DFT results

With rev-vdW-DF2, we obtain for the band of the bend of OH bonded to two Zr (the higher in wavenumber of 2 such; one mode per cell) at the reacting site before the step O-H* + O-HfCl3* → (O)2HfCl2* + HCl (earlier: HfCl4 binds at O-H and loses Cl as HCl) on hydroxylated monoclinic ZrO2(-111), with 4.5 bridging OH per nm² (1.3 nm² cell) (remark: not checked against measurements) an IR intensity per cell with the field normal to the surface of 0.2 km/mol. With r2SCAN+rVV10, we obtain for the band of the Si-O stretch of OH bonded to Si (mixed with the bend of OH bonded to Si; motion of the slab's own bonds; the lower in wavenumber of 2 such; 3 modes per cell) at the reacting site before the step O-HfCl3* + glycol → O-HfCl2(OCH2CH2OH)* + HCl (earlier: HfCl4 binds at O-H and loses Cl as HCl) on (101)-oriented alpha-cristobalite SiO2 with 4.9 Q3 Si-OH surface sites per nm² (cell covering 1.6 square nanometres) (remark: not checked against measurements) an IR intensity per cell with the field normal to the surface of 210 km/mol. Calculations on the band of the O-H stretch of weakly hydrogen-bonded OH bonded to Al (4 modes per cell) at the reacting site before the step O-H* + HfCl4 → O-HfCl3* + HCl on AlN(10-10) with all Al on-top sites singly occupied by OH and all N on-top sites by H (cell covering 0.9 square nanometres) with rev-vdW-DF2 (remark: not checked against measurements) yield an IR intensity per cell with the field normal to the surface of 51 km/mol. Calculations on the band of the bend of OH bonded to two Hf (the 2nd highest in wavenumber of 3 such; one mode per cell) at the reacting site after the step O-H* + HfCl4 → O-HfCl3* + HCl on hydroxylated (-111)-oriented monoclinic HfO2 surface with 2.3 × 10¹⁴ terminal and 2.3 × 10¹⁴ bridging OH per cm² (cell covering 1.3 square nanometres) with PBEsol (remark: not checked against measurements; the product may have lower forms; rough, from few k-points) yield a sum of the two in-plane components of the infrared intensity per cell of 130 km/mol. With PBEsol, we obtain for the band of the O-H stretch of hydrogen-bonded OH bonded to two Al (2 modes per cell) at the reacting site before the step O-H* + (O)2HfCl2* → (O)3HfCl* + HCl (earlier: HfCl4 binds at O-H and loses Cl as HCl, then the grafted group loses Cl as HCl to another O-H) on hydroxylated α-Al2O3(0001), with 15.3 bridging OH per nm² (1.4 nm² cell) (remark: not checked against measurements; rough, from few k-points) a sum of the two in-plane components of the infrared intensity per cell of 930 km/mol. Calculations on the band of the bend of SiH bonded to three Si (the lower in wavenumber of 2 such; one mode per cell) beside the reacting site before the step SiH3CH3(g) → SiH2CH3* + H* (at two bonded surface atoms (bare Si and bare Si)) on H-terminated Si(110) (apart from the reaction site) (cell covering 1.3 square nanometres) with rev-vdW-DF2 (remark: not checked against measurements) yield an IR intensity per cell with the field normal to the surface of 0.5 km/mol. Calculations on the band of the bend of OH bonded to Ga (mixed with the rock of CH3 bonded to Si; one mode per cell) at the reacting site after the step O-H* + SiMe3(NMe2) → O-SiMe3* + HNMe2 on a-InGaZnO4 with 6.9 surface OH sites per nm² (cell covering 1.2 square nanometres) with r2SCAN+rVV10 (remark: not checked against measurements; one small patch, and a learned potential made the glass; the product may have lower forms) yield an IR intensity per cell with the field normal to the surface of 1.1 km/mol. Calculations on the band of the umbrella of CH3 bonded to N (2 modes per cell) at the reacting site after the step N-Hf(NH2)(NMe2)2* + NH3 → N-Hf(NH2)2(NMe2)* + HNMe2 (earlier: Hf(NMe2)4 binds at N-H and loses NMe2 as HNMe2, then NH3 replaces the grafted group's NMe2 with NH2, releasing HNMe2) on (0001) surface of β-Si3N4 bearing 6.0 NH2 and 6.0 NH per square nanometer (cell covering 1.5 square nanometres) with PBEsol (remark: not checked against measurements; another conformer than in r2SCAN+rVV10; the product may have lower forms; rough, from few k-points) yield a sum of the two in-plane components of the infrared intensity per cell of 12 km/mol. With r2SCAN+rVV10, we obtain for the band of the bend of CH bonded to two C, Ir and Pt (mixed with the C-C stretch of CH bonded to two C and Pt; wag of CH2 bonded to C and Ir; the 4th highest in wavenumber of 5 such; one mode per cell) at the reacting site after the step Pt(MeCp)Me3 → C9H15Pt* + H* (Pt(MeCp)Me3 dissociates at a C-H bond of the ring's methyl) on clean Ir(111) (cell covering 1.0 square nanometres) (remark: not checked against measurements; the product may have lower forms) an IR intensity per cell with the field normal to the surface of 0.1 km/mol. With r2SCAN+rVV10, we obtain for the band of the C-H stretch of CH bonded to two C and Ru (5 modes per cell) at the reacting site after the step RuCp2 → Ru(C5H5)* + C5H5* on clean Al(111) (cell covering 1.1 square nanometres) (remark: not checked against measurements; the product may have lower forms) an IR intensity per cell with the field normal to the surface of 2.9 km/mol. With rev-vdW-DF2, we obtain for the band of the umbrella of CH3 bonded to three Rh (one mode per cell) at the reacting site after the step InMe3 → InMe2* + Me* on clean Rh(111) (cell covering 1.0 square nanometres) (remark: not checked against measurements; the product may have lower forms) an IR intensity per cell with the field normal to the surface of 6.2 km/mol. With r2SCAN+rVV10, we obtain for the band of the symmetric Si-Cl stretch of Cl bonded to Ru and Si (mixed with the Ru-Si stretch of Si bonded to three Cl and Ru; one mode per cell) at the reacting site after the step SiCl4 → SiCl3* + Cl* on bare Ru(0001) (1.0 nm² cell) (remark: not checked against measurements; the product may have lower forms) an IR intensity per cell with the field normal to the surface of 1.7 km/mol. With r2SCAN+rVV10, we obtain for the band of the rock of CH3 bonded to N (mixed with the antisymmetric N-C stretch of CH3 bonded to N; the 3rd highest in wavenumber of 3 such; 6 modes per cell) at the reacting site after the step S-H* + Hf(NMe2)4 → S-Hf(NMe2)3* + HNMe2 on Ge(100)-2×1 saturated with one SH and one H per dimer (SH groups aligned on one side of the row) (cell covering 1.3 square nanometres) (remark: not checked against measurements; the product may have lower forms) an IR intensity per cell with the field normal to the surface of 3.5 km/mol. With rev-vdW-DF2, we obtain for the band of the umbrella of CH3 bonded to Si (3 modes per cell) at the reacting site after the step SiMe3(NMe2) → SiMe3* + NMe2* on clean (010) surface of the β polymorph of Ga2O3 (cell covering 1.4 square nanometres) (remark: not checked against measurements; the product may have lower forms) an IR intensity per cell with the field normal to the surface of 13 km/mol. With PBEsol, we obtain for the band of the Si-S stretch of SH bonded to Si and Zn (one mode per cell) at the reacting site after the step S-H* + SiMe3(NMe2) → S-SiMe3* + HNMe2 on one-third dissociated H2S monolayer on zinc-blende ZnS(110) (one molecule per surface Zn, fragments SH and H) (cell covering 1.2 square nanometres) (remark: not checked against measurements; the product may have lower forms) an IR intensity per cell with the field normal to the surface of 12 km/mol. Calculations on the band of the umbrella of CH3 bonded to N (mixed with the antisymmetric deformation of CH3 bonded to N; 7 modes per cell) at the reacting site after the step Hf(NMe2)4 → Hf(NMe2)3* + NMe2* on bare GaN(10-10) surface (cell covering 1.0 square nanometres) with PBEsol (remark: not checked against measurements; the product may have lower forms; rough, from few k-points) yield a sum of the two in-plane components of the infrared intensity per cell of 75 km/mol. With PBEsol, we obtain for the band of the symmetric Sn-F stretch of F bonded to two Sn (6 modes per cell) on fluorinated rutile SnO2(110), with 4.7 terminal F and 4.7 bridging F per nm² (cell covering 1.3 square nanometres) (remark: not checked against measurements) an IR intensity per cell with the field normal to the surface of 51 km/mol.